MACE-MPA-0 (machine-learned potential) run on SnAl2Ru3 (P-3m1, trigonal) finished: C44 = 113.0 GPa, ν (Hill average) = 0.266, polycrystalline P-wave velocity = 6.092 km s⁻¹, polycrystalline transverse sound velocity = 3.440 km s⁻¹, θ_D from the mean sound velocity = 465.2 K
DFT-HSE06 run on Si3CSn2 (Imm2, orthorhombic), -1.5% biaxial strain in the (100) plane finished: D(E) averaged from about 0.2 eV below to about 0.2 eV above E_F = 0.047 states/eV per atom, energy relative to the unstrained structure = 5.998 meV/atom, mean in-plane stress σ_∥ (positive = tensile) = -3.210 GPa